Computed values

We ran r²SCAN on Hf0.5Zr0.5O2 in the polar orthorhombic (Pca2₁) phase with anion-site N (3.12%) and compensating vacancies on 1.56% of the O sites (uniform switching through the tetragonal structure, (111) film, ε_biax = 0%, one quasirandom Hf16Zr16O61N2 cell) (remark: the same calculation in r2SCAN+rVV10 missed its lab check; real films switch at far lower fields) and found that its intrinsic coercive field for forward switching, from the steepest slope of the energy path is 12.7 MV/cm and its ideal coercive field from the steepest point of the switching energy profile, backward is 9.9 MV/cm.